Computed values

BiAsN (space group Cm); r²SCAN+rVV10; Bi 6s electron count per atom (filled states) 1.9; DOS-weighted average of E − E_VBM over occupied Bi 6s states -11.01 eV; Bi 6p electron count per atom (filled states) 2.8; DOS-weighted average of E − E_VBM over occupied Bi 6p states -2.85 eV; As 4s electron count per atom (filled states) 1.8; DOS-weighted average of E − E_VBM over occupied As 4s states -10.53 eV
AgCrSe₂O₆ (space group Pna2₁); r²SCAN+U; Ag 4d electron count per atom (filled states) 9.9; DOS-weighted average of E − E_VBM over occupied Ag 4d states -1.73 eV; Cr 3d electron count per atom (filled states) 4.1; DOS-weighted average of E − E_VBM over occupied Cr 3d states -2.33 eV; Se 4p electron count per atom (filled states) 2.1; DOS-weighted average of E − E_VBM over occupied Se 4p states -5.70 eV